Computed values

When an O atom (bonded to 2 In and 1 Zn; 2.98 Å from the defect) at an O vacancy (charge +2; the missing O was bonded to 2 Ga and 1 Zn; nearest metals Ga at 2.3 Å, Zn at 2.7 Å, Ga at 3.2 Å, Ga at 3.4 Å and Zn at 3.5 Å) in non-crystalline In–Ga–Zn oxide with [In]:[Ga]:[Zn] = 1:3:2 is calculated with DFT (r2SCAN) (remark: such values missed their lab check; a learned potential made the glass), the ¹⁷O quadrupole coupling constant (C_Q) is 4.44 MHz and the ηQ is 0.15.

When the reaction WCl5 → WCl5* (in which the surface's Si-N bond parts) on amorphous Si3N4 with 4.3 NH2 and 4.3 NH per 100 Å² of surface (surface cell area 1.16 nm², p = 10 Pa) is calculated with transition-state theory on r2SCAN+rVV10 (remark: this method missed its lab check on sticking probabilities; includes a surface proton's move; its edge-sharing tetrahedra may be unusually reactive; one patch of a glass that a learned potential made; the slab has a lower form; with estimated vibrations), the log10(ν / s⁻¹) of the reaction out of the adsorbed state at 250 °C is 12.9 and the log10 of the first-order rate constant for reaction of the adsorbed species, in s⁻¹, at 250 °C is 1.6.

We ran hybrid DFT (HSE06) on a technetium atom occupying a gallium lattice site in IGZO (space group P2/m, #10) (Ga and Zn ordered in rows, charge +3, spin 1/2, about Cs symmetry, nucleus: O with 1 Tc at 1.84 Å and 3 In at 2.34 to 2.38 Å, 1.84 Å from the atom with the most spin) and found that its a_iso(¹⁷O) is -4.29 MHz, its uniaxial hyperfine constant b of the oxygen-17 nucleus (A∥ = a + 2b) is -15.9 MHz, its ¹⁷O CQ is 2.89 MHz, its quadrupolar asymmetry parameter ηQ is 0.26, its Voronoi spin population of the atom is 0.076 electrons and its integrated s spin density inside the atomic PAW sphere is 0.001 electrons.

We ran DFT (LDA) on lanthanum-doped Al0.67Sc0.33N, hexagonal BN-like polymorph with planarity enforced, 16.7% cation-site doping (+2% biaxial strain relative to the wurtzite phase's (0001) plane, one Al24Sc16La8N48 SQS cell) (remark: not checked against measurements) and found that its unit-cell parameter a is 3.459 angstrom and its c-axis lattice constant is 4.607 angstrom.